Computed values

Hf(NMe2)4 adsorbed on Si0.5Ge0.5(100)-(2×1), with one Cl on each dimer atom, associative (non-dissociative) adsorption at 0.82 nm⁻² by r2SCAN+rVV10 (remark: one random arrangement of the alloy; at best metastable, as a reacted form is lower in r2SCAN+rVV10) → min. d(Hf–Cl), adsorbate Hf to surface Cl 2.77 Å, min. d(N–Si), adsorbate N to surface Si 1.88 Å, largest adsorption-induced change in Hf-N bond length 0.288 Å, largest adsorption-induced change in C-N bond length 0.040 Å, largest adsorption-induced change in C-H bond length -0.015 Å